Calculated properties

Calculations on Y₂Ni₁₂P₇ (space group P6̄) (r2SCAN structure) with r²SCAN + Boltzmann transport with a constant mean free path (remark: this method missed its lab check; so anisotropic that a polycrystal's value can lie far from the mean) yield a nH(295 K) from the magnitude of the mean Hall coefficient of 1.66 ×10²² cm⁻³ and a Hall mobility at 295 K divided by the mean free path in nm of 1.35 cm²/(V s).
With PBEsol, we obtain for wurtzite-type AlN with scandium substituted on 27.1% of the cation sites ((0001) film at 0% biaxial strain, one quasi-random Al35Sc13N48 cell, lowest unconstrained path found for polarization reversal in 48 formula units) (remark: not checked against measurements) a polarisation switching barrier of 71.8 meV per formula unit.
With rev-vdW-DF2, we obtain for atomic O on Mo(110) a net Bader charge of the adsorbate of -1.08 e, an adsorbate-induced work function change, one adsorbate per 1.12 nm² of 0.03 eV and a harmonic ν_max of the adsorbate of 484 cm^-1.
With r²SCAN+rVV10, we obtain for wurtzite AlN with Ca on 8.33% of the cation sites and V on 4.17% of the cation sites (stress-free, one quasi-random Al42Ca4V2N48 cell) a theoretical density of 3.285 g/cm^3, an effective polar phonon frequency perpendicular to the c axis of 625 cm^-1 and an effective IR-active phonon frequency for E ∥ c of 565 cm^-1.
With rev-vdW-DF2//r²SCAN+rVV10, we obtain for the reaction HF(g) → F(surface) + 1/2 H2(g) on initially bare Al(110), after adsorbing 8.9 F per nm² (0.90 nm² cell) (remark: r2SCAN+rVV10 missed its lab check; a rebuilt layer, which a real surface needn't reach) an avg. reaction energy, zero to current coverage of -1.84 eV.
Calculations on a Zn atom (bonded to 3 O; to 4 O without the defect; 2.49 Å from the defect) at an O vacancy (charge 0; the missing O was bonded to 1 In, 1 Ga and 2 Zn; nearest metals Ga at 1.7 Å, In at 1.8 Å, Zn at 2.5 Å, Zn at 2.6 Å and Ga at 3.4 Å) in InGaZnO₄ (amorphous, quench rate = 270 K/ps) with r2SCAN (remark: such values missed their lab check; a learned potential made the glass) yield a ⁶⁷Zn NMR quadrupolar coupling parameter C_Q of 47.7 MHz and an electric field gradient asymmetry parameter of 0.67.
Calculations on an O atom (bonded to 1 In and 2 Ga at 1.84 to 2.09 Å) in a-In-Ga-O (cation ratio In:Ga = 1:5) (defect-free, quenched sample 1) with r2SCAN (remark: such values missed their lab check; a learned potential made the glass) yield a C_Q(¹⁷O) of 5.11 MHz and an electric field gradient asymmetry parameter of 0.44.
With r²SCAN+rVV10, we obtain for trimethyl(pyrrolidino)silane adsorbed on amorphous SiO2 with 4.1 OH per nm² (coverage 0.69 per nm², reacted: SiC7H18N (with H from the surface, unbound)) (remark: this method missed its lab check; one small patch, and a learned potential made the glass; the surface is metastable, as it has a lower form; other products may be lower) a reactive adsorption energy from the gas (negative if exothermic) of -1.19 eV.
Calculations on one Mg atom on a free-standing 1H-WSe₂ sheet with an O impurity on one Se site of the upper surface (at the transition state for passing through) with r²SCAN+rVV10 yield a height relative to the layer mid-plane (negative below) of -2.69 Å, a QTAIM charge of Mg of 1.61 e, a Hirshfeld spin population of Mg, N↑ − N↓ of 0.00 μB, a net spin moment of 0 μB, a distance of closest approach between Mg and Se atoms of 2.37 Å and a distance of closest approach between Mg and W atoms of 3.13 Å.
Calculations on gaseous PtCp(OH) (name: (cyclopentadienyl)(hydroxo)platinum) with binary-encounter-Bethe (BEB) theory on Hartree-Fock orbitals with an ωB97M-V threshold (remark: not checked against measurements; Hartree-Fock's electronic state may differ from DFT's) yield a 10 eV total electron ionisation (EI) cross-section of 0.362 Å², a 12 eV total electron ionisation (EI) cross-section of 1.11 Å², a 15 eV total electron ionisation (EI) cross-section of 2.84 Å², a 20 eV total electron ionisation (EI) cross-section of 6.42 Å², a 30 eV total electron ionisation (EI) cross-section of 11.9 Å² and a 50 eV total electron ionisation (EI) cross-section of 16.7 Å².
Calculations on gas-phase HCl activation by IrH(CO)₃ through oxidative addition to yield IrH₂Cl(CO)₃ with ωB97X-D3(BJ) yield a 298 K reaction entropy at 1 bar of -147.9 J/(mol K) and a ZPE contribution to the enthalpy of reaction of 12.4 kJ/mol.
Calculations on an isolated system of one neutral cobalt atom and one neutral bismuth atom (lowest electronic state found, relative to the separate atoms) with scalar-relativistic r²SCAN (remark: not checked against measurements; r2SCAN's free Co atom has a configuration that isn't the lowest in CCSD(T); lacks spin-orbit coupling, which matters here) yield an E_int at R = 1.6 Å of 12.67 eV, an E_int at R = 1.8 Å of 3.677 eV, an E_int at R = 2 Å of -0.035 eV and an E_int at R = 2.2 Å of -1.425 eV.
With transition-state theory on r²SCAN+rVV10 (no better than guessing on published processes), we obtain for the initial uptake of SiH4 with no inhibitor on Si0.5Ge0.5(100)-(2×1), with one H on each dimer atom versus amorphous SiO2 with 4.1 OH per nm² (precursor at 10 Pa) (remark: this method missed its lab check on sticking probabilities; first steps on ideal surfaces, not a film's selectivity; one patch of a glass that a learned potential made; the slab has a lower form; this approach missed its lab check on selectivity) a log10 of the uptake rate on H-terminated SiGe over that on SiO2 (400 °C) of -4.6, a log10 of the uptake rate on H-terminated SiGe over that on SiO2 (500 °C) of -3.8 and a log10 of the uptake rate on H-terminated SiGe over that on SiO2 (600 °C) of -3.1.
With HISS, we obtain for the point defect Ge(N) in GaN (net spin 3 μB at charge +2 and 2 μB at charge +1, in a metastable form at charge +1) (remark: such values missed their lab check) an energy released on relaxing charge state +2 from the equilibrium geometry of charge state +1 to its own of 0.58 eV, a Huang–Rhys factor for lattice relaxation after the charge-state change +1 → +2, evaluated in charge state +2 of 15, an energy of the effective phonon mode at charge +2, 1D configuration coordinate for the +2/+1 transition of 33 meV, an energy released on relaxing charge state +1 from the equilibrium geometry of charge state +2 to its own of 0.65 eV, a Huang–Rhys factor for lattice relaxation after the charge-state change +2 → +1, evaluated in charge state +1 of 15 and an energy of the effective phonon mode at charge +1, 1D configuration coordinate for the +2/+1 transition of 36 meV.
With ωB97M-V//ωB97X-D3(BJ), we obtain for the gas-phase dissociation AsH2(NEtMe)⁻ → AsH2 + NEtMe⁻ (remark: not checked against measurements; the ion is at best metastable) a 0 K dissociation energy of 0.95 eV.
With r²SCAN+rVV10, we obtain for the reaction Mo(CO)6 → Mo(CO)5* + CO* on clean Pt(111) surface (1.07 nm² cell) (remark: its electronic state is in doubt) a transition-state Bader charge of the reacting Pt atom of 0.01 e, a transition-state Bader charge of the reacting Mo atom of 1.39 e and a transition-state Bader charge of the reacting C atom of 1.01 e.
With rev-vdW-DF2, we obtain for atomic Ru adsorbed on Ru(0001) a net Bader charge of the adsorbate of -0.05 e, an adsorbate-induced work function change, one adsorbate per 1.02 nm² of -0.40 eV and a harmonic ν_max of the adsorbate of 211 cm^-1.
Calculations on gaseous MgF(NH2) (name: amidofluoromagnesium) with CCSD(T)//ωB97X-D3(BJ) (remark: not checked against measurements) yield a vertical ionization energy of 9.28 eV, an AIE of 8.99 eV, a vertical first electron affinity of 0.12 eV, an electron affinity E(optimized neutral) − E(optimized anion) of 0.43 eV and an E(neutral) − E(anion) at the anion's equilibrium geometry of 1.02 eV.
Calculations on a Zn atom (bonded to 6 O; to 4 O without the defect; 3.99 Å from the defect) at an O vacancy (charge +2; the missing O was bonded to 3 Ga; nearest metals Ga at 1.7 Å, Ga at 1.9 Å, Zn at 3.1 Å, Zn at 3.3 Å and Ga at 3.4 Å) in amorphous indium gallium zinc oxide with an atomic ratio of In:Ga:Zn = 1:3:2 with r2SCAN (remark: such values missed their lab check; a learned potential made the glass; includes a lasting rearrangement of the glass) yield a ⁶⁷Zn NMR quadrupolar coupling parameter C_Q of 17.0 MHz and an electric field gradient asymmetry parameter of 0.51.
Calculations on the reaction C2H4* → CH2CH* + H* on Ir(111) precovered with 3.9 CH3C per nm² (1.03 nm² cell) with harmonic transition-state theory on optB88-vdW//rev-vdW-DF2 (remark: the same calculation in rev-vdW-DF2 missed its lab check on clean surfaces' barriers; any barrier to entering the layer is left out) yield a base-10 logarithm of the reaction probability per incident gas molecule at 300 °C, if not blocked by the layer of -0.1.
Calculations on the product complex of the gas-phase ligand exchange ZrF4 + SiH2Cl2 → ZrClF3 + SiH2ClF (singlet) with ωB97X-D3(BJ) yield a silicon–fluorine distance for the bond that the reaction forms of 1.64 Å and a bond order (Mayer) of the Si–F bond formed on going from reactants to products of 0.89.
With r²SCAN ΔSCF, we obtain for an In atom (with a share of the trapped electrons; neighbours O at 2.09, 2.12, 2.15 and 2.50 Å; nearest metal In at 2.92 Å; 3.59 Å from the defect) at interstitial H (charge -1; as a hydroxyl; nearest metals Ga at 2.4 Å, In at 2.8 Å, In at 2.9 Å, In at 3.1 Å and Ga at 3.1 Å) in amorphous indium gallium zinc oxide with an atomic ratio of In:Ga:Zn = 3:2:1 (remark: not checked against measurements; a learned potential made the glass; metals trap two of the electrons, and in HSE06 such forms are almost never as stable as charge +1; includes a lasting rearrangement of the glass; without the cell's charged background, about 0.2 eV higher per unit of positive charge) an In 3d core-level shift (CLS) from the mean In binding energy in the pristine film of -0.75 eV.
With PBEsol ΔSCF on r²SCAN geometries, we obtain for an In(Si)-Se(Si) pair in Si (charge +1, atom: In with 3 Si at 2.50 Å and 1 Se at 2.77 Å, part of the defect) (remark: such values missed their lab check, which had only other elements; one k-point can split like atoms by about 0.3 eV) a ΔEB(In 3d) relative to In_Si (q = -1) of 1.12 eV.
Calculations on Si₂H₆(ads) → 2 SiH₃(ads) on Rh(111) with 4.0 preadsorbed Cl atoms per nm² (1.01 nm² cell) with RPBE//rev-vdW-DF2 (remark: it may split as it lands; the path may rise further; only an estimate, as no saddle converged; further bonds break past the saddle; the reactant is unbound in this method, so this means little) yield a forward activation barrier from the adsorbed reactant of 0.12 eV.